{"compound": "Co2AgCu(110) surface", "space_group": "P4mm", "system": "thickness t = 3.8 Å", "method": "EAM (force field)", "surface energy [J/m²]": 1.56}
{"compound": "Fe2CoNi", "space_group": "P4/mmm", "system": "(110) surface, 3.4 Å film", "method": "LDA", "surface energy [J/m²]": 3.10}
{"compound": "ordered Ge0.5Si0.5O2(010) surface", "space_group": "Cmmm", "system": "thickness t = 12.4 Å", "method": "LDA", "remark": "doubtful: it includes the strain energy of another functional's geometry", "surface energy [J/m²]": 1.39}
{"compound": "MnS2(001) surface", "space_group": "Fd-3m", "system": "thickness t = 4.7 Å", "method": "SevenNet-0 (machine-learned potential)", "surface energy [J/m²]": 0.40}